Crystal; Symmetry; System; Method; Result; experiment
CoGe4As2; P-3m1, no. 164; (0001) slab, spin-paired calculation; r²SCAN; surface energy 0.06 J/m2; -
Ni2IrGa3; P-3m1, no. 164; -; r²SCAN; formation energy per atom -0.35 eV per atom; -
L11 CoPt; -; -; r²SCAN; magnetization M 1.12 μB per atom; CoPt (L1_0, P4/mmm): saturation moment per atom 0.95 μB (sample only partially ordered, neutron diffraction)
Ta6In3C4; P-6m2, no. 187; -; GGA-PBEsol; formation energy per atom -0.51 eV per atom; -
Sc3TiRh4BiTe3; P-43m, no. 215; -; r2SCAN+rVV10; formation energy per atom -1.06 eV per atom; -
K2NiF4-type Ca2SiO4; -; neutral vacancy on the O sublattice, O-rich limit; r²SCAN; formation energy E_f 6.45 eV; -
NaAlSnP2; R3m, no. 160; (10-17) slab; r2SCAN+rVV10; surface energy 0.80 J/m2; -
La9Ta2PoO21; P1, no. 1; -; r2SCANh; "bandgap calculated with spin–orbit coupling (SOC) 1.90 eV; density 7.09 g/cm3; energy above the lowest-energy combination of other phases 12 meV per atom"; -